With HSE06, we obtain for a neutral Si antisite on the Ru site (SiRu) (12-fold site) in Zr₄Ru₇Si₆ in Im3̄m (34-atom cell, from the pure elements) (remark: doubtful: it includes the strain energy of another functional's geometry) a ΔEf of -0.35 eV.
With PBEsol, we obtain for a neutral H interstitial (Hᵢ) in SnSb₃ in Pmm2 (32-atom cell, Sn-rich) (remark: doubtful: it relaxed to a cell whose proportions differ from the given one's by over 8%) a ΔEf of 0.91 eV.
With rev-vdW-DF2, we obtain for a neutral vacant Sb site (VSb) in Pd₆InSb in P4/mmm (32-atom cell, from the pure elements) (remark: doubtful: it includes the strain energy of another functional's geometry) a ΔEf of 3.04 eV.
With PBEsol, we obtain for a neutral vacant Ru site (VRu) in Sc₃Ru₂Ir in P4/mmm (24-atom cell, from the pure elements) (remark: doubtful) a ΔEf of 0.86 eV.
With AM05, we obtain for a neutral vacant Ti site (VTi) (site 2 of 2) in Ti₄InN₂S in P6̄m2 (32-atom cell, from the pure elements) (remark: doubtful: it includes the strain energy of another functional's geometry) a ΔEf of 3.18 eV.
Calculations on a neutral vacant Mn site (VMn) in MnAu₅Zn₂ in Pbam (32-atom cell, from the pure elements) with LDA (remark: doubtful: it includes the strain energy of another functional's geometry) yield a ΔEf of 0.67 eV.
With r²SCAN, we obtain for a neutral Y antisite on the Zn site (YZn) in Y₂FeZnC in P4/mmm (30-atom cell, from the pure elements) (remark: doubtful: the cells may be in different spin or electronic states, so their differences needn't come from the stated change) a ΔEf of 1.96 eV.
With BEEF-vdW, we obtain for a neutral vacant Ga site (VGa) (site 1 of 2) in MgGa₃ in I4/mmm (36-atom cell, Mg-rich) (remark: doubtful: it includes the strain energy of another functional's geometry) a ΔEf of 0.10 eV.
With PET-OMat-S (machine-learned potential), we obtain for a neutral Zr antisite on the Bi site (ZrBi) in Zr₂BiO₂ in I4/mmm (25-atom cell, from the pure elements) a ΔEf of 1.98 eV.
With r²SCAN, we obtain for a neutral vacant Hf site (VHf) (site 1 of 2) in ScIn₂Hf₄N₇ in C2/m (28-atom cell, from the pure elements) a ΔEf of 1.82 eV.
Calculations on a neutral vacant Te site (VTe) (site 1 of 4) in Hg₃SeTe₂ in P3m1 (36-atom cell, from the pure elements) with SevenNet-0 (machine-learned potential) (remark: doubtful: the cell, or its vacuum, may be too small for this result) yield a ΔEf of 0.98 eV.
With BEEF-vdW, we obtain for a neutral Cu-on-Zn antisite (10-fold site) in Cu4Zn8Sn in C2/m (26-atom cell, from the pure elements) (remark: doubtful: it includes the strain energy of another functional's geometry) a ΔEf of -0.15 eV.
Calculations on a neutral O interstitial in Sc3In2GaN6 in P-3m1 (36-atom cell, from the pure elements) with r²SCAN yield a ΔEf of -0.01 eV.
Calculations on a neutral vacant Te site (VTe) in Hg₂TeBr₃ in P2₁/c (24-atom cell, from the pure elements) with PET-OMat-S+D3(BJ) (machine-learned potential) yield a ΔEf of 1.23 eV.
Calculations on a neutral vacant Y site (VY) (next to 3 Sb and 3 Te) in Y₆Sb₂AsTe₃ in P1̄ (36-atom cell, from the pure elements) with PBEsol yield a ΔEf of 2.18 eV.
Calculations on a neutral Ag antisite on the Mo site (AgMo) (site 3 of 3) in Mo₇Ag in P4/mmm (32-atom cell, Ag-rich) with PET-OMat-S (machine-learned potential) yield a ΔEf of 1.89 eV.